HSE06 hybrid DFT predicts that BaCa2Al (P4/mmm) has a formation energy of -0.04 eV/atom.
DFT-LDA predicts that TiIrBi (F-43m) has a bulk modulus of 161 GPa.
r2SCAN+D3(BJ) gives AuHSe (Aem2) a highest zone-centre vibration of the computed cell of 2334 cm⁻¹.
PBEsol+DMFT predicts that Mn2GaGe (Fm-3m) has a largest lasting moment of a d shell in the paramagnet of 2.918 μB and a largest instantaneous moment of a d shell of 3.223 μB.
r2SCAN meta-GGA predicts that In5As4Sb (I-4m2) (+1.6% uniaxial strain parallel to [001]) has a lowest optical phonon at the zone centre (negative if imaginary) of 37.83 cm⁻¹.
r2SCAN meta-GGA gives Mg2Cd2ZnSe5 (Imm2) a formation energy of -1.05 eV/atom.
HSE06 hybrid DFT gives MoSe3 (P2_1/c) a volume of 22.4 Å³/atom.
optB88-vdW gives Ag2CdI4 (P-42m) a bulk modulus of 19 GPa.